compound & space group & case & functional & remark & ΔE$_f$ [eV] \\
\hline
tetragonal Mg$_2$Sc$_2$Cu & I4/mmm & neutral interstitial Mg, 25-atom cell, from the pure elements & r²SCAN+rVV10 & - & 2.2 \\
tetragonal Mg$_2$Sc$_3$Hf & P4/mmm & neutral Hf vacancy, 24-atom cell, from the pure elements & PET-MAD-S 1.6 (machine-learned potential) & - & 2.3 \\
tetragonal BaIn$_2$Te$_4$ & P4/nbm & neutral In vacancy (site 1 of 2), 28-atom cell, from the pure elements & GGA-PBEsol & - & 2.6 \\
CaIrNi & C2/m & neutral Ir vacancy, 36-atom cell, from the pure elements & GGA-PBEsol & - & 1.9 \\
tetragonal In$_2$GaN$_3$ & P-4m2 & neutral In vacancy (site 2 of 3), 48-atom cell, from the pure elements & r²SCAN+D4 & - & 6.3 \\
La3ScNi8 & Cm & neutral La vacancy (next to 4 La and 12 Ni), 36-atom cell, from the pure elements & GGA-PBEsol & - & 0.2 \\
CaGa2Al & Pnma & neutral Ga interstitial, 32-atom cell, from the pure elements & PET-OMAD-S (machine-learned potential) & - & 0.5 \\
trigonal Ba$_3$ScZr$_2$O$_9$ & P-3m1 & neutral O vacancy (next to 1 Sc and 1 Zr), 30-atom cell, from the pure elements & SevenNet-0 (machine-learned potential) & - & 0.5 \\
orthorhombic GaB$_4$P$_4$Sb & Imm2 & neutral B vacancy (site 3 of 4), 50-atom cell, from the pure elements & HSE & doubtful: it includes the strain energy of another functional's geometry & 3.6 \\
rhombohedral InAlO$_3$ & R3 & neutral interstitial H, 40-atom cell, from the pure elements & PET-OMat-S+D3(BJ) (machine-learned potential) & - & 0.4 \\
monoclinic Mg$_6$CdZnO$_8$ & C2/m & neutral interstitial F, 32-atom cell, from the pure elements & BEEF-vdW & doubtful: it includes the strain energy of another functional's geometry & 1.1 \\
cubic SrMgRh$_4$ & F-43m & neutral Sr vacancy, 24-atom cell, from the pure elements & mBEEF & doubtful: it includes the strain energy of another functional's geometry & 2.2 \\
cubic Mg$_2$Sc$_6$CO & Fm-3m & neutral C vacancy, 40-atom cell, from the pure elements & r²SCAN & - & 2.7 \\
tetragonal WPd$_2$Ag & P4/mmm & neutral Ag-on-Pd antisite, 32-atom cell, from the pure elements & GGA-PBEsol & - & 0.9 \\
TaNbP2 & Pc & neutral P vacancy (next to 1 Nb and 5 Ta), 32-atom cell, from the pure elements & r²SCAN & - & 4.6 \\
trigonal TaW$_3$Se$_5$Te$_3$ & P3m1 & neutral Te vacancy (site 1 of 3), 48-atom cell, from the pure elements & r²SCAN & doubtful: it includes the strain energy of another functional's geometry & 2.3 \\
monoclinic TaNb$_7$As$_3$P$_5$ & C2 & neutral P vacancy (site 3 of 3), 32-atom cell, from the pure elements & SOGGA & doubtful: it includes the strain energy of another functional's geometry & 5.0 \\
Ta5AlSi2 & I4/mcm & neutral H interstitial, 32-atom cell, from the pure elements & r²SCAN & - & -0.5 \\
monoclinic InAl$_7$P$_4$As$_4$ & Pm & neutral As-on-Al antisite (site 7 of 7), 32-atom cell, from the pure elements & SevenNet-l3i5 (machine-learned potential) & - & 1.5 \\
orthorhombic WMoRuNi & Pmmm & neutral W-on-Ni antisite, 32-atom cell, from the pure elements & r²SCAN+rVV10 & - & 1.8 \\
tetragonal Ca$_2$Cu$_3$ZnGe$_4$ & P-4m2 & neutral Cu-on-Ge antisite (site 2 of 3), 30-atom cell, from the pure elements & GGA-PBEsol & - & 0.5 \\
tetragonal ZrTa$_3$C$_4$ & I4/mmm & neutral C vacancy (next to 4 Ta and 2 Zr), 32-atom cell, from the pure elements & MS-PBEl & doubtful: it includes the strain energy of another functional's geometry & 0.6 \\
tetragonal MgSc$_3$Au$_2$ & P4/mmm & neutral Au-on-Sc antisite (14-fold site), 54-atom cell, from the pure elements & r²SCAN & - & 0.2 \\
tetragonal CaPdAlSi$_2$ & I-4m2 & neutral Pd vacancy, 45-atom cell, from the pure elements & r²SCAN & - & 2.3 \\
LuScS$_2$Br$_2$ & - & neutral Lu vacancy in a sheet, 36-atom cell, from the pure elements & r²SCAN & - & 10.4 \\
trigonal ordered Mg$_{0.125}$Zn$_{0.875}$S & P3m1 & neutral Mg-on-Zn antisite (site 1 of 3), 32-atom cell, from the pure elements & BLYP & doubtful: it includes the strain energy of another functional's geometry & -1.3 \\
triclinic Si$_7$Ge$_3$Sn$_4$ & P1 & neutral Si vacancy (site 7 of 7), 28-atom cell, from the pure elements & HSE & doubtful: it includes the strain energy of another functional's geometry & 1.1 \\
monoclinic SrSe$_2$ & C2/c & neutral Sr vacancy, 24-atom cell, Se-rich & GGA-PBEsol & - & 1.8 \\
cubic Sr$_3$LaFe$_4$O$_{12}$ & Im-3m & neutral Sr vacancy, 40-atom cell, from the pure elements & HSE & doubtful: it includes the strain energy of another functional's geometry & 8.5 \\
orthorhombic In$_2$Al$_2$NAs$_3$ & Amm2 & neutral Al-on-As antisite (site 1 of 2), 32-atom cell, from the pure elements & GGA-PBEsol & - & 1.6 \\
orthorhombic In$_4$AlP$_4$Sb & Imm2 & neutral Sb-on-P antisite (site 4 of 4), 30-atom cell, from the pure elements & SevenNet-l3i5 (machine-learned potential) & - & 0.6 \\
tetragonal Ti$_2$NbGe$_2$ & P4/mbm & neutral Nb-on-Ti antisite, 40-atom cell, from the pure elements & vdW-DF-cx & doubtful: it includes the strain energy of another functional's geometry & 0.4 \\